First-principles data

formula; system; method; remark; quadrupole coupling C_Q of ¹¹⁵In [MHz]
amorphous 3:1:1 indium-gallium-zinc oxide; "In atom (bonded to 5 O and 1 H; to 6 O without the defect; 2.29 Å from the defect) at an O vacancy holding one H (charge +1; as H on metal; the missing O was bonded to 3 In and 1 Ga; nearest metals Ga at 2.0 Å, In at 2.3 Å, In at 2.4 Å, In at 2.5 Å and In at 2.9 Å)"; LAK on r2SCAN geometries; "such values missed their lab check, which had only other elements; a learned potential made the glass"; -234